First-principles data

* Sn2 Ta1 (Fddd), r²SCAN geometry, a < b < c setting: r²SCAN + Boltzmann transport with a constant mean free path (remark: this method missed its lab check; the bands' parts of the mean Hall coefficient nearly cancel, so unequal scattering could change even its sign) ordinary low-field Hall coefficient RH for B ∥ a at 295 K (negative for electrons) -3.95 ×10⁻¹⁰ m³/C, initial slope dρ_H/dB of the ordinary Hall resistivity for B ∥ b at 295 K (negative if electron-like) -0.190 ×10⁻¹⁰ m³/C, 295 K low-field ordinary Hall coefficient (B along c, electrons negative, holes positive) 1.49 ×10⁻¹⁰ m³/C, orientationally averaged weak-field ordinary Hall coefficient at 295 K -0.884 ×10⁻¹⁰ m³/C
* monoclinic gallium oxide, complex of interstitial H and an In-on-Ga substitution, charge +1, at a 6-fold site of Ga, C1 symmetry, local vibrational mode: the highest of 3, mainly a stretch of O-H: RPBE at r²SCAN's lattice (remark: rough, as the stretch pulls hard on its neighbours) harmonic vibrational frequency (80-site supercell, single k-point) 2851 cm^-1
* α-gallium nitride, K-on-Ga substitution, net spin moment: 2 μB for charge 0, 1 μB for charge -1: DD-r²SCAN (remark: the spin is unsure) configuration-coordinate difference ΔQ between the q = 0 and q = -1 equilibrium geometries 2.16 amu^½ Å, max. atomic displacement, 0/-1 0.17 Å
* O vacancy near the SiO2/4H-SiC(1-100) interface, 4.6 Å from interface 2 in a-SiO2, coordinated by 2 Si: TASK (remark: one site in one model; shallow levels aren't counted) lowest-formation-energy charge state with the Fermi level at the valence band edge of 4H-SiC 2 e, equilibrium defect charge with EF aligned to the bottom of the conduction band of 4H-SiC 0.00 e
* amorphous In-Ga-Zn oxide (In:Ga:Zn = 1:1:4), O atom (bonded to 4 Zn; to 1 In and 3 Zn without the defect; 3.54 Å from the defect) at an O vacancy (charge 0; the missing O was bonded to 4 Zn; nearest metals Zn at 1.5 Å, Zn at 1.8 Å, Zn at 1.9 Å, Zn at 3.2 Å and Zn at 3.3 Å): DFT-r2SCAN (remark: such values missed their lab check; a learned potential made the glass) electric quadrupole coupling constant C_Q of the O-17 nucleus -1.48 MHz, quadrupole asymmetry parameter η 0.34
* wurtzite-type GaN with boron substituted on 12.5% of the cation sites, unstressed, disorder represented by a single Ga42B6N48 quasirandom cell: r²SCAN+rVV10 mass density 6.030 g/cm3, effective polar phonon frequency for E ⊥ c 567 cm^-1, effective frequency of polar phonons polarised along c 525 cm^-1
* diamond-cubic germanium (Fd-3m), Cu on a lattice site, net spin moment: 2 μB for charge -1, 1 μB for charge -2: DFT-r2SCAN (remark: the spin is unsure; depends on the cell's size) configuration-coordinate difference ΔQ between the q = -1 and q = -2 equilibrium geometries 1.48 amu^½ Å, max. atomic displacement, -1/-2 0.05 Å
* tetragonal (P42/nmc) ZrO2 doped with 6.25 at.% Si (cation basis), epitaxially strained to the (001) plane of the polar phase at +2% biaxial strain, in its own lowest-energy orientation, single Zr30Si2O64 SQS: DFT-PBEsol (remark: the same calculation in r2SCAN+rVV10 missed its lab check; the tetragonal cell is distorted, and is tetragonal only on average) energy relative to the monoclinic film 35.1 meV per formula unit
* amorphous 2:1:1 indium-gallium-zinc oxide, Ga atom (bonded to 4 O; to 5 O without the defect; 3.55 Å from the defect) at an O vacancy holding two H (charge +2; as one H on metal and a hydroxyl; the missing O was bonded to 2 Ga and 1 Zn; nearest metals Ga at 1.8 Å, Ga at 1.9 Å, Zn at 2.1 Å, Ga at 2.5 Å and Ga at 3.7 Å): DFT-r2SCAN (remark: such values missed their lab check; a learned potential made the glass) ⁷¹Ga QCC (C_Q) 20.2 MHz, quadrupole asymmetry parameter η 0.67
* SiI2 on the Si-terminated (111) surface of C54-phase TiSi2: RPBE//rev-vdW-DF2 (remark: the same calculation in rev-vdW-DF2 missed its lab check on binding energies; some starts fell apart, so it may be short-lived) adsorption Gibbs free energy ΔG_ads(T, p) at T = 200 °C and p = 10 Pa, harmonic approximation 0.02 eV, adsorption Gibbs free energy ΔG_ads(T, p) at T = 300 °C and p = 10 Pa, harmonic approximation 0.29 eV, adsorption Gibbs free energy ΔG_ads(T, p) at T = 400 °C and p = 10 Pa, harmonic approximation 0.55 eV
* amorphous In-Ga-Zn oxide (In:Ga:Zn = 2:2:1), O atom (bonded to 1 In and 2 Ga; 3.12 Å from the defect) at interstitial H (charge +1; as a hydroxyl; nearest metals Ga at 2.4 Å, In at 2.6 Å, In at 2.7 Å, In at 3.0 Å and Ga at 3.3 Å): DFT-r2SCAN (remark: not checked against measurements; a learned potential made the glass; includes a lasting rearrangement of the glass; without the cell's charged background, about 0.2 eV higher per unit of positive charge; with the core hole its sign may differ) initial-state O 1s binding energy relative to the average for oxygen in the defect-free film 0.10 eV, O 1s binding energy shift in the initial-state approximation, relative to the same atom without the defect -0.07 eV
* interstitial O in non-crystalline In-Zn oxide of metal ratio In:Zn = 1:5, at a site where it rests at charge 0 as a peroxide ion, with O bonded to In at 2.19 Å, Zn at 2.32 Å, and O bonded to Zn at 1.99 Å, Zn at 2.02 Å, In at 2.34 Å: HISS (remark: a learned potential made the glass; not checked against measurements, and a related check on crystals missed; a single hole may be bound too weakly; one site in one model) trap depth Ec − Et (-/2-) 1.58 eV, trap level Et − Ev (-/2-) 1.34 eV
* pair of bare Ru(0001) and, as its reference, amorphous TiO2 with 4.1 OH/nm², initial uptake of bis(ethylcyclopentadienyl)ruthenium after the inhibitor (dimethylamino)trimethylsilane (100 Pa; a full layer wherever it stays), precursor gas at 10 Pa: transition-state theory on rev-vdW-DF2//r²SCAN+rVV10 (no better than guessing on published processes) (remark: this method missed its lab check on sticking probabilities; first steps on ideal surfaces, not a film's selectivity; one patch of a glass that a learned potential made; this approach missed its lab check on selectivity; uptake on Ru(0001) is rough; uptake on TiO2 is rough) decadic logarithm of the uptake rate ratio r(Ru(0001))/r(TiO2) at 150 °C 40.8, decadic logarithm of the uptake rate ratio r(Ru(0001))/r(TiO2) at 250 °C 32.9, decadic logarithm of the uptake rate ratio r(Ru(0001))/r(TiO2) at 350 °C 27.5
* dissociation of aqueous [Hf(C2O4)(OH)2(H2O)3] into [Hf(C2O4)(OH)3(H2O)]⁻, H⁺ and H2O, ligand, in any protonation state: oxalate: r²SCAN-D4/SMD//B3LYP-D4 with 12 explicit outer waters (remark: the same calculation in ωB97M-V/SMD missed its lab check; the method's mean absolute error on like measurements is 2.6 log units) pK_a at 25 °C 6.4
* hydrogenated amorphous silicon, with 10% H (modelled as H12Si108), reaction Si-Si + H2 → Si-H + H-Si of one molecule with one Si-Si bond, at one 2.43 Å bond picked for a low product, with the attacked Si bonded to 4 Si, and the leaving Si to 4 Si at angles of 62°, 91° and 119° to the bond: PBE0-D3(BJ) on r²SCAN+rVV10 geometries (remark: not checked against measurements; a learned potential made the glass; some cells of the glass have a lower form) energy of the molecular precursor state relative to the gas-phase molecule plus the empty glass 0.09 eV
* the reactant complex of the gas-phase ligand exchange RhF6 + SiH2Cl2 → RhClF5 + SiH2ClF, quartet: ωB97M-V//ωB97X-D3(BJ) (remark: not checked against measurements) relative enthalpy ΔH at 298 K (isolated reactants taken as zero) -115.3 kJ mol⁻¹
* hydrogen-passivated silicon (111) surface, neutral Bi atom on Si's site, lateral cell area of 1.15 nm²: RPBE//r²SCAN+rVV10 (remark: r2SCAN+rVV10 missed its lab check) segregation energy from the eighth atomic layer to the top atomic layer (negative if favourable) 0.49 eV, segregation energy from the eighth atomic layer to the second atomic layer (negative if favourable) 0.10 eV, segregation energy from the eighth atomic layer to the third atomic layer (negative if favourable) -0.02 eV, segregation energy from the eighth atomic layer to the fourth atomic layer (negative if favourable) 0.00 eV, segregation energy from the eighth atomic layer to the top atomic layer, with that site's H gone to the gas as ½ H2 (negative if favourable) -1.56 eV
* pristine W(110), bis(dimethylamino)dimethylsilane adsorbed, slab cell with a surface area of 1.13 nm²: r²SCAN+rVV10 molecular adsorption energy, E(surface + molecule) − E(surface) − E(molecule) -1.95 eV
* the gas-phase dissociative electron attachment e⁻ + Zr(NMe2)(OH)3 → Zr(OH)3⁻ + NMe2: PBE0-D3(BJ)//ωB97X-D3(BJ) (remark: not checked against measurements) thermodynamic energy threshold E_thr at 0 K 3.34 eV
* gas-phase reaction SnMe3(NEtMe) → SnMe3(NHMe) + C2H4: ωB97M-V//PBE0-D3(BJ) (remark: not checked against measurements) 298 K reaction enthalpy 79.8 kJ mol⁻¹, free energy change ΔG for the reaction at 298 K, 1 bar 27 kJ mol⁻¹, free energy change ΔG for the reaction at 500 K, 1 bar -9 kJ mol⁻¹, free energy change ΔG for the reaction at 700 K, 1 bar -44 kJ mol⁻¹
* gas-phase DI channel e⁻ + ZrFCl → 2e⁻ + ZrF⁺ + Cl: B2GP-PLYP-D3(BJ)//ωB97X-D3(BJ) (remark: not checked against measurements) thermodynamic energy threshold E_thr at 0 K 11.91 eV
* gas-phase dissociative electron attachment e⁻ + TeMe(SiH3) → TeMe⁻ + SiH3: ωB97M-V//ωB97X-D3(BJ) (remark: not checked against measurements) thermodynamic energy threshold E_thr at 0 K 0.97 eV
* an O vacancy holding one H in amorphous InGaZnO4 (cooled at 270 K/ps), charge 0, with H bonded to Ga at 1.56 Å, and 2.76 Å from the nearest O: DFT-r2SCAN (remark: a learned potential made the glass) Bader net charge on hydrogen -0.41 e
* ZrCl4 adsorbed on hydroxylated wurtzite ZnO(10-10), with 3.0 terminal OH, 3.0 bridging OH and 3.0 H2O per nm², coverage 0.75 per nm², intact: HSE06-D3//r²SCAN+rVV10 (remark: not checked against measurements; a bond of the surface opens) adsorbate binding energy Eb (more negative = stronger binding) -2.41 eV